| formula | case | theory | remark | result |
|---|---|---|---|---|
| bare Mo(110) slab | reaction Mo(CO)6 → Mo(CO)5* + CO* at a full inhibitor layer of N,N-dimethylaniline (bound by PhNMe2 → C8H10N* + ½ H2; 2.0 per nm²), in-plane cell area 1.54 nm² | r2SCAN+rVV10 | not checked against measurements; other bonds change too | reaction energy from the separated reactants to the adsorbed products -2.28 eV |
| model SiOCH: methylated a-SiO2, 2.8 Si-CH3 nm⁻², 1.4 OH nm⁻² | bis(1-dimethylamino-2-propoxo)nickel adsorbed on a full inhibitor layer of (dimethylamino)trimethylsilane (bound by SiMe3(NMe2) + H* → SiC3H9* + C2H7N; 0.7 per nm²), 10 Pa gas pressure, 1.45 nm² cell | transition-state theory on r2SCAN+rVV10 | not checked against measurements; one patch of a glass that a learned potential made; the slab may have a lower form; with estimated vibrations | log10(equilibrium coverage) of the molecularly adsorbed species at 250 °C, as a fraction of sites and with reactions neglected -7.3 |
| bare W(110) slab | H2O adsorbed on a full inhibitor layer of butanoic acid (bound by nPrCOOH → C4H7O* + O* + ½ H2; 4.0 per nm²), 10 Pa gas pressure, 1.48 nm² cell | transition-state theory on optB88-vdW//r2SCAN+rVV10 | r2SCAN+rVV10 missed its lab check on layers' densities and losses | log10(equilibrium coverage) of the molecularly adsorbed species at 250 °C, as a fraction of sites and with reactions neglected -8.2 |
| bare Ir(111) slab | reaction MoO2Cl2 → MoO2Cl* + Cl* at a full inhibitor layer of butanethiol (bound by BuSH → C4H9S* + ½ H2; 5.7 per nm²), less one molecule per cell,, in-plane cell area 1.59 nm² | r2SCAN+rVV10 | not checked against measurements; from a constrained structure, not a true saddle; the top may be a constrained point on the way into the layer | transition-state energy referenced to the reactants at infinite separation -0.47 eV; transition-state energy difference between the inhibited and uninhibited surfaces (inhibited − uninhibited, each at its best site) 1.94 eV |
| amorphous Si3N4 surface with 4.3 NH2 nm⁻² and 4.3 NH nm⁻² | reaction N-H* + HfCl4 → N-HfCl3* + HCl at a full inhibitor layer of pinacolborane (bound by HBpin + H* → BC6H12O2* + H2; 1.7 per nm²), less one molecule per cell,, 10 Pa gas pressure, 1.16 nm² cell | transition-state theory on ωB97M-V//r2SCAN+rVV10 | not checked against measurements; its edge-sharing tetrahedra may be unusually reactive; one patch of a glass that a learned potential made; the slab has a lower form; with estimated vibrations | log10 of the net rate per site in s⁻¹ at 150 °C, ignoring competing reactions 2.1; log10 of the net rate per site in s⁻¹ at 250 °C, ignoring competing reactions 3.9; log10 of the net rate per site in s⁻¹ at 350 °C, ignoring competing reactions 4.1 |
| wurtzite-type CoO(0001) surface with a bridging OH coverage of 5.7 nm⁻² (model of the native oxide of Co) | reaction C4H9S* + H2 → BuSH + H* at a full inhibitor layer of butanethiol (bound by BuSH + OH* → C4H9S* + H2O; 5.7 per nm²), in-plane cell area 1.40 nm² | r2SCAN+rVV10 | this method missed its lab check on layers' densities and losses; a higher saddle may lie on the way; an unconfirmed saddle; the reference surface relaxed to a lower form; the surface rearranged as it relaxed | transition-state energy referenced to the reactants at infinite separation 1.17 eV |
| bare Ru(0001) slab | reaction Ru(tmm)(CO)3 → Ru(tmm)(CO)2* + CO* (Ru(tmm)(CO)3 = tricarbonyl(trimethylenemethane)ruthenium) at a full inhibitor layer of acetone (bound by acetone → C3H5O* + ½ H2; 4.4 per nm²), less one molecule per cell,, in-plane cell area 1.57 nm² | rev-vdW-DF2//r2SCAN+rVV10 | not checked against measurements; the inhibitors move aside, over an unknown barrier | reaction energy from the separated reactants to the adsorbed products -1.50 eV |
| hydroxylated m-HfO2(-111) (2.3 terminal OH/nm², 2.3 bridging OH/nm²) | reaction Ru(dmbd)(CO)3 → Ru(dmbd)(CO)2* + CO (Ru(dmbd)(CO)3 = tricarbonyl(2,3-dimethylbutadiene)ruthenium), in-plane cell area 1.31 nm² | ωB97M-V//r2SCAN+rVV10 | r2SCAN+rVV10 missed its lab check on barriers | reaction barrier from the adsorbed state 1.45 eV; transition-state energy referenced to the reactants at infinite separation 0.34 eV |
| clean TiN(100) surface | reaction [C6H4N3]* + Mo(CO)6 → [C6H4N3]Mo(CO)5* + CO at a full inhibitor layer of benzotriazole (bound by benzotriazole → C6H4N3* + ½ H2; 5.0 per nm²), less one molecule per cell,, 10 Pa gas pressure, 1.78 nm² cell | transition-state theory on rev-vdW-DF2//r2SCAN+rVV10 | not checked against measurements; from a constrained structure, not a true saddle; with estimated vibrations | log10 of the surface reaction rate constant relative to the adsorbed state, k in s⁻¹, T = 250 °C -33.1 |
| bare Cu(111) slab | reaction Ru(chd)(CO)3 → Ru(chd)(CO)2* + CO* (Ru(chd)(CO)3 = tricarbonyl(1,3-cyclohexadiene)ruthenium) at a full inhibitor layer of butanethiol (bound by BuSH → C4H9S* + ½ H2; 6.1 per nm²), less one molecule per cell,, in-plane cell area 1.48 nm² | rev-vdW-DF2//r2SCAN+rVV10 | not checked against measurements | transition-state energy referenced to the reactants at infinite separation 2.40 eV; reaction barrier from the adsorbed state 2.90 eV; transition-state energy difference between the inhibited and uninhibited surfaces (inhibited − uninhibited, each at its best site) 2.83 eV; reaction energy from the separated reactants to the adsorbed products 2.33 eV |
| amorphous MoO3 with 4.1 OH per nm² (a model of molybdenum's native oxide) | H2 adsorbed on a full inhibitor layer of butylphosphonic acid (bound by BuPO3H2 + OH* → PC4H10O3* + H2O; 3.4 per nm²), 1.46 nm² cell | optB88-vdW//r2SCAN+rVV10 | r2SCAN+rVV10 missed its lab check on layers' densities and losses; one patch of a glass that a learned potential made; the reference surface relaxed to a lower form | adsorption energy for molecular (undissociated) adsorption, negative if favorable -0.11 eV |
| bare TiSi2(001) in the C54 phase | reaction C6H9* + H2 → hexyne + H* at a full inhibitor layer of 3-hexyne (bound by hexyne → C6H9* + H*; 2.6 per nm²), in-plane cell area 1.57 nm² | RPBE//r2SCAN+rVV10 | r2SCAN+rVV10 missed its lab check on layers' densities and losses; other bonds change too; the slab has a lower form | reaction energy from the separated reactants to the adsorbed products -0.17 eV; ΔE_rxn (separated reactants → separated products) -0.06 eV; product desorption energy 0.12 eV |
| (110)-oriented silicon terminated with one hydrogen per topmost surface atom | reaction Si-H* + HfCl4 → Si-HfCl3* + HCl, 10 Pa gas pressure, 1.25 nm² cell | transition-state theory on optB88-vdW//r2SCAN+rVV10 | r2SCAN+rVV10 missed its lab check on sticking probabilities; with estimated vibrations | log10 of the surface reaction rate constant relative to the adsorbed state, k in s⁻¹, T = 250 °C -8.5 |
| amorphous Al2O3 with 7.2 OH per nm², carrying the product of O-H* + Ru(acac)2(CO)2 → O-Ru(acac)(CO)2* + Hacac | reaction Ru(acac)(CO)2* + H2 → RuH(CO)2* + Hacac, 2.22 nm² cell, gas at 10 Pa | transition-state theory on optB88-vdW//r2SCAN+rVV10 | not checked against measurements; one patch of a glass that a learned potential made; the slab has a lower form | Arrhenius activation energy E_a with the adsorbed state as initial state, T = 250 °C 0.92 eV; log10 of the surface reaction rate constant relative to the adsorbed state, k in s⁻¹, T = 250 °C 3.9; log10 of the rate constant of the reverse reaction in s⁻¹ at 250 °C 6.2; Arrhenius activation energy for desorption of the gaseous product at 250 °C 0.95 eV; log10(k_des/s⁻¹) of the gaseous product at 250 °C 9.3; log10 of the reaction probability at 250 °C -6.7 |
| bare Pt(111) slab | reaction C2H3O2* → C2H2O + HO* at a full inhibitor layer of acetic acid (bound by AcOH → C2H3O2* + ½ H2; 7.2 per nm²), in-plane cell area 1.67 nm² | r2SCAN+rVV10 | this method missed its lab check on layers' densities and losses; a higher saddle may lie on the way; the saddle may be that of another motion | E_a 3.59 eV |
| hydroxylated rutile SnO2(110) (4.7 terminal and 4.7 bridging OH per nm²) | reaction O-H* + MoOCl4 → O-MoCl4(OH)*, in-plane cell area 1.29 nm² | r2SCAN+rVV10 | not checked against measurements; other bonds change too; sensitive to the slab's thickness | reaction energy from the separated reactants to the adsorbed products -0.45 eV |